We ran hybrid DFT (HSE06) on Sr on the Al site (SrAl) in wurtzite AlN (charge 0, spin 1/2, about Cs symmetry, nucleus: Al with 4 N at 1.87 to 1.90 Å, 3.2 Å from the atom with the most spin, mean of 2 alike) (remark: the isotropic part lacks core polarization) and found that its principal ²⁷Al hyperfine value (smallest in size) is 0.51 MHz, its principal ²⁷Al hyperfine value (middle in size) is 0.58 MHz and its principal ²⁷Al hyperfine value (largest in size) is 2.11 MHz.
We ran hybrid DFT (HSE06) on Ca on Al's site next to F on O's site in α-Al2O3 [R-3c] (charge +1, spin 1/2, about C1 symmetry, nucleus: Al with 6 O at 1.83 to 1.98 Å, 3.28 Å from the atom with the most spin) (remark: the isotropic part lacks core polarization) and found that its principal ²⁷Al hyperfine value (smallest in size) is -8.84 MHz, its principal ²⁷Al hyperfine value (middle in size) is -11.5 MHz and its principal ²⁷Al hyperfine value (largest in size) is -11.7 MHz.